At the PET-OMat-S (machine-learned potential) level, Ca2LaInS4 (P2/m) (+1.2% biaxial strain in the (001) plane) shows an E_strained − E_unstrained of 1.739 meV per atom and an average in-plane normal stress (+ tensile, − compressive) of 0.892 GPa.

According to EAM (force field), Pt2PdFe9 (P4/mmm) (-1.5% uniaxial strain along [001], other dimensions held) has an E_strained − E_unstrained of 1.242 meV per atom and a σ (uniaxial, tension positive) of -2.158 GPa.

At the PET-OMat-S (machine-learned potential) level, Sr2MnO3 (C2/c) (+2% biaxial strain in (001), no Poisson relaxation) (remark: not the ground state) shows an E_strained − E_unstrained of 6.524 meV per atom and an average in-plane normal stress (+ tensile, − compressive) of 3.040 GPa.

At the SevenNet-0 (machine-learned potential) level, Pt3Al (Pm-3m) (+0.8% biaxial strain in the (110) plane) shows an E_strained − E_unstrained of 1.440 meV per atom and an average in-plane normal stress (+ tensile, − compressive) of 1.924 GPa.

According to SevenNet-l3i5 (machine-learned potential), Ru3RhCo6 (P3m1) ([1-100] axis strained uniaxially by +4.5%) has an E_strained − E_unstrained of 15.24 meV per atom and a σ (uniaxial, tension positive) of 8.514 GPa.

According to PET-OMAD-S (machine-learned potential), ZrIr2Au (P4/mmm) ([001] axis strained uniaxially by -2%) has an E_strained − E_unstrained of 5.349 meV per atom and a σ (uniaxial, tension positive) of -5.486 GPa.

According to PET-OMat-S (machine-learned potential), TaMoIr2Co4 (Cmmm) ([001] axis strained uniaxially by +1.5%) has an E_strained − E_unstrained of 2.231 meV per atom and a σ (uniaxial, tension positive) of 3.697 GPa.

At the CHGNet 0.3.0 (machine-learned potential) level, a sheet of ZrSiTe (+1% uniaxial strain along a shortest lattice vector) shows an E_strained − E_unstrained of 1.343 meV per atom and a uniaxial stress (tension positive) of 1.392 N/m.

According to PET-OMat-S (machine-learned potential), MgTi2O4 spinel (Fd-3m) (under biaxial strain of -2.4% in the (111) plane) has an E_strained − E_unstrained of 9.811 meV per atom and an average in-plane normal stress (+ tensile, − compressive) of -6.006 GPa.

At the MACE-MPA-0 (machine-learned potential) level, Mn4Fe2GeSi (P-4m2) (-1.2% biaxial strain in the (001) plane) shows an E_strained − E_unstrained of 1.810 meV per atom and an average in-plane normal stress (+ tensile, − compressive) of -2.072 GPa.

At the PET-MAD-S 1.6 (machine-learned potential) level, Mg2CdZn2Se5 (I-4m2) (+2.4% uniaxial strain along [100]) shows an E_strained − E_unstrained of 2.628 meV per atom and a σ (uniaxial, tension positive) of 1.412 GPa.

At the MACE-MPA-0 (machine-learned potential) level, CoAg6Al (P4/mmm) (+2.25% biaxial strain in the (001) plane, other dimensions held) shows an E_strained − E_unstrained of 9.451 meV per atom and an average in-plane normal stress (+ tensile, − compressive) of 3.753 GPa.

At the PET-OMat-S (machine-learned potential) level, LaZnSi2 (P2_1/m) ([100] axis strained uniaxially by +0.75%) shows an E_strained − E_unstrained of 0.320 meV per atom and a σ (uniaxial, tension positive) of 0.766 GPa.

At the EAM (force field) level, Fe2Ni7 (P-62m) (+1.2% biaxial strain in the (10-10) plane) shows an E_strained − E_unstrained of 2.915 meV per atom and an average in-plane normal stress (+ tensile, − compressive) of 3.369 GPa.

According to PET-OMat-S+D3(BJ) (machine-learned potential), Hg3Zn3S4Se2 (P3m1) ([11-20] axis strained uniaxially by -0.75%) has an E_strained − E_unstrained of 0.221 meV per atom and a σ (uniaxial, tension positive) of -0.398 GPa.

According to MS-PBEl, Ba2MgS2Br2 (I4/mmm) (under biaxial strain of +2.4% in the (001) plane) has an E_strained − E_unstrained of 7.824 meV per atom and an average in-plane normal stress (+ tensile, − compressive) of 1.709 GPa.

At the EAM (force field) level, Mo2Co (I4/mcm) ([110] axis strained uniaxially by -1.5%) shows an E_strained − E_unstrained of 3.711 meV per atom and a σ (uniaxial, tension positive) of -5.530 GPa.

According to PET-MAD-S 1.6+D3(BJ) (machine-learned potential), UBi2O6 (P-3m1) (+1.5% biaxial strain in (0001), no Poisson relaxation) has an E_strained − E_unstrained of 6.591 meV per atom and an average in-plane normal stress (+ tensile, − compressive) of 4.946 GPa.

According to r2SCAN, Y2AgCd (P4/mmm) (under biaxial strain of +2.4% in the (001) plane) (remark: doubtful) has an E_strained − E_unstrained of 9.334 meV per atom.

According to PBEsol, Co3Al2 (P4/mmm) (+1.5% biaxial strain in (001), no Poisson relaxation) has an E_strained − E_unstrained of 6.425 meV per atom and an average in-plane normal stress (+ tensile, − compressive) of 5.865 GPa.

According to MACE-MPA-0 (machine-learned potential), Si3GeC2 (Cmc2_1) ([100] axis strained uniaxially by +0.5%) has an E_strained − E_unstrained of 0.153 meV per atom and a σ (uniaxial, tension positive) of 0.769 GPa.

According to MACE-MPA-0 (machine-learned potential), Sn3GeO8 (Immm) (-2.4% biaxial strain in the (001) plane) has an E_strained − E_unstrained of 23.01 meV per atom and an average in-plane normal stress (+ tensile, − compressive) of -13.72 GPa.

According to PET-MAD-S 1.6 (machine-learned potential), LaNiAs2 (P4/nmm) (+2% biaxial strain in (001), no Poisson relaxation) has an E_strained − E_unstrained of 7.722 meV per atom and an average in-plane normal stress (+ tensile, − compressive) of 2.888 GPa.

At the PET-OMAD-S (machine-learned potential) level, D024 TiPt3 (+1.5% biaxial strain in (10-10), no Poisson relaxation) shows an E_strained − E_unstrained of 11.22 meV per atom and an average in-plane normal stress (+ tensile, − compressive) of 7.741 GPa.

According to EAM (force field), AuCu5 (Pmmn) ([001] axis strained uniaxially by -0.75%) has an E_strained − E_unstrained of 0.338 meV per atom and a σ (uniaxial, tension positive) of -1.162 GPa.

At the PBEsol level, Sr3Ga3Ge2TaO14 (P321) (under biaxial strain of +1% in the (0001) plane) shows an E_strained − E_unstrained of 1.273 meV per atom and an average in-plane normal stress (+ tensile, − compressive) of 1.494 GPa.

According to r2SCAN, Au5Zn (P-62m) (-1.5% [0001] uniaxial strain, lateral dimensions fixed) (remark: doubtful) has an E_strained − E_unstrained of 2.284 meV per atom.

At the PET-OMAD-S (machine-learned potential) level, Ag3AuCd2O8 (P-1) (-3.6% biaxial strain in (010), no Poisson relaxation) shows an E_strained − E_unstrained of 29.23 meV per atom and an average in-plane normal stress (+ tensile, − compressive) of -11.63 GPa.

According to optB88-vdW, Cr2S3Se (P3m1) (+0.5% biaxial strain in the (0001) plane) has an E_strained − E_unstrained of 0.617 meV per atom and an average in-plane normal stress (+ tensile, − compressive) of 1.140 GPa.

At the GFN1-xTB (tight binding) level, In2AlP2As (P3m1) (under biaxial strain of -1.6% in the (0001) plane) shows an E_strained − E_unstrained of 4.502 meV per atom and an average in-plane normal stress (+ tensile, − compressive) of -1.819 GPa.

At the PBEsol level, Fe2B (I4/mcm) (under biaxial strain of +2.4% in the (001) plane) (remark: doubtful) shows an E_strained − E_unstrained of 16.45 meV per atom.

According to PBEsol, Cs2InSb (P2_1/m) ([010] axis strained uniaxially by -1%) has an E_strained − E_unstrained of 0.391 meV per atom and a σ (uniaxial, tension positive) of -0.268 GPa.